PBEsol on HSE06 geometries run on wurtzite AlN in P63mc, Hf on Al's site, charge 0, spin 1/2, about Cs symmetry, nucleus: Al with 4 N at 1.90 to 1.92 Å, 2.98 Å from the atom with the most spin, mean of 2 alike (remark: the isotropic part lacks core polarization) finished: isotropic component of the aluminum-27 hyperfine interaction = 19.7 MHz, ²⁷Al dipolar hyperfine coupling b (A_∥ = a_iso + 2b) = 6.82 MHz
r2SCAN run on substitutional Al on a Si site at the C54 TiSi2(001)/N-terminated wurtzite AlN(000-1) coincidence interface, one solute atom per 0.79 nm², matched at 4:9 surface cells, rotated by 0.1°, AlN strained by 2.5% and 1.9%, with a the shortest axis and c the longest (remark: not checked against measurements; an idealized interface, with no sites tried inside the AlN) finished: energy of the solute at its most stable segregation site minus that on a substitutional site in bulk TiSi2 = -0.88 eV
RPBE on r²SCAN geometries run on TaN in P-62m, Au incorporated on the N sublattice, chemical-potential range limited by precipitation of the pure elements or by vacancies forming spontaneously, without other compounds as competing phases (remark: not checked against measurements; may not be converged with the cell's size) finished: Au impurity formation energy in the Ta-rich limit, referenced to bulk Au = 6.65 eV, Au impurity formation energy in the N-rich limit, referenced to bulk Au = 8.61 eV
r2SCAN run on α-aluminium oxide in R-3c, no. 167, substitutional nickel impurity at the aluminum site (Ni_Al), net spin 1 μB at charge 0 and 2 μB at charge -1 (remark: from an extrapolated curve; such barriers missed their lab check, and real ones can be far lower) finished: classical activation energy for hole capture at charge -1, from the CC diagram = 0.17 eV
RPBE//r²SCAN+rVV10 run on (10-10) surface of ruthenium carrying 1.1 F per nm² on the terrace, etch step *RuF3 + *F → RuF4(g) (the Ru is an adatom, and takes F from the terrace), 0.92 nm² cell (remark: not checked against measurements; its electronic state is in doubt; r2SCAN+rVV10's magnetism here may be an artefact; the initial surface has a lower form; the open-shell product is less sure) finished: reaction energy to the separated products = 3.58 eV
r²SCAN ΔSCF on r²SCAN+rVV10 geometries run on bare Co(0001) surface, C atom (in C2H6In; bonded to 3 H and In; one of 2 alike) of the adsorbed product of the step InMe3 → InMe2* + Me*, coverage 1.19 per nm² (remark: its lab check passed, but had no case like this; the product may have lower forms) finished: C 1s binding energy (referenced to the Fermi level, calibrated to one measured line) = 282.96 eV
ωB97X-D3(BJ) run on the reactant complex of the gas-phase addition Nb((CH3)3CN)(N(CH3)2)3 + BH3 → NbH(BH2NC(CH3)3)(N(CH3)2)3, singlet finished: entropy relative to the separated reactants at 298 K and 1 bar = -164.0 J/(mol K), bond length d_Nb–B of the additional bond between the two reacting species = 2.42 Å, Mayer bond order of the additional Nb–B bond between the two reactants = 0.28, bond length d_Nb–H of the additional bond between the two reacting species = 2.38 Å, Mayer bond order of the additional Nb–H bond between the two reactants = 0.14, bond length d_N–B of the additional bond between the two reacting species = 1.55 Å
r²SCAN-D4//ωB97X-D3(BJ) run on gaseous Mo(C2Me2)(CO)5, name: (2-butyne)pentacarbonylmolybdenum (remark: not checked against measurements) finished: IE_v = 7.62 eV, adiabatic ionization energy = 7.35 eV, adiabatic EA (anion relaxes to weakly associated fragments) = 1.12 eV, E(neutral) − E(anion) at the optimised anion geometry (weakly bound fragments) = 1.92 eV